Computed values

formula, symmetry, case, method, result
Ta5W3, "P4/mmm, tetragonal", "(110) slab, film 9.1 angstroms in thickness", HSE, calculated VBM–CBM gap 0.00 eV
Hf5NbRh4, "P4/mmm, tetragonal", "(110) slab, film 9.3 angstroms in thickness", vdW-DF2, electron work function 4.31 eV
Hg3ZnTe4, R3m, "(11-20) surface, 4.5 Å film", r²SCAN, electron affinity χ 3.58 eV
PdZn3, C2/m, "neutral Zn vacancy (site 3 of 3), 32-atom cell", HISS, "near-Fermi-level density of states (DOS, window half-width ≈ 0.4 eV) 0.249 states/eV per atom"
ordered Mg0.5Hg0.25Zn0.25Se, "I-42m, tetragonal", "(100) slab, film 11.9 angstroms in thickness", HSEsol, calculated min. direct gap 2.226 eV
ordered InP0.8Sb0.2, "Imm2, orthorhombic", "(010) slab, film 10.6 angstroms in thickness", mTASK, calculated VBM–CBM gap 1.47 eV
YGaI, "P-3m1, trigonal", "nanosheet, 2 layers thick", SG4, "near-Fermi-level density of states (DOS, window half-width ≈ 0.2 eV) 0.260 states/eV per atom"
Ba3Au2Ge4, "C2/m, monoclinic", "He_i^0, calculated in a cell of 27 atoms", r²SCAN, maximum host-atom displacement 0.258 Å